Computed values

With r2SCAN, we obtain for Cu2Au2InSb (#44) a mean Au–neighbor distance (6 nearest neighbors) of 2.698 Å. Calculations on AgAuCu2F12 (#5) with r2SCAN yield a mean Au–neighbor distance (6 nearest neighbors) of 2.033 Å. With r2SCAN, we obtain for Sr2AgPdNi4Au4 (C2) a mean Au–neighbor distance (6 nearest neighbors) of 2.674 Å and a mean Ni–neighbor distance (6 nearest neighbors) of 2.618 Å.